Calculated properties

Calculations on a surface N atom (bonded to 2 H and Si, and to B of the adsorbate; donating 2 H bonds to N; 0.1 Å above the adsorbate-free surface's top heavy atom) beside intact adsorbed BCl3 on β-Si$_{3}$N$_{4}$(10$\bar{1}$0) surface with 4.5 NH$_{2}$ and 4.5 NH groups per nm² (coverage 0.76 per nm²) with r²SCAN on r²SCAN+rVV10 geometries yield a Bader charge on N in the ground state of -1.81 e and a final-state Bader charge of N, including the core-hole charge of -1.57 e.